zircon-type ZrSiO<sub>4</sub>, N<sub>O</sub> center; r²SCAN; transition level ε(+2/+1) measured from the VBM: 0.26 eV; transition level ε(+1/0) measured from the VBM: 0.57 eV; transition level ε(0/-1) measured from the VBM: 1.69 eV
tetragonal AgCu<sub>2</sub>SbS<sub>4</sub> [I-42m, no. 121], H<sub>i</sub> center; r²SCAN with HSE06 band edges (remark: further charges may be stable); transition level ε(+1/-1) measured from the VBM: 0.53 eV; transition level ε(+1/-1) measured down from the CBM: 0.18 eV
In2GeS4 [Pnma], S vacancy, site 4c at 0.38 0.25 0.47; r²SCAN with HSE06 band edges (remark: further charges may be stable); transition level ε(+2/0) measured from the VBM: 0.84 eV; transition level ε(+2/0) measured down from the CBM: 0.46 eV
Ruddlesden–Popper Sr<sub>3</sub>Ti<sub>2</sub>O<sub>7</sub>, Cl<sub>O</sub> center, site multiplicity 4, Wyckoff letter e, coordinates 0 0 0.31; r²SCAN with HSE06 band edges; transition level ε(+1/0) measured from the VBM: 3.44 eV; transition level ε(+1/0) measured down from the CBM: 0.00 eV